Calculated properties

Pb3TeO6 (C2/m, monoclinic) by vdW-DF-cx -> ρ_calc 9.02 g/cm^3
ZnK6Se4 (P63mc, hexagonal) by r2SCAN+rVV10 -> ΔE_f -1.28 eV atom⁻¹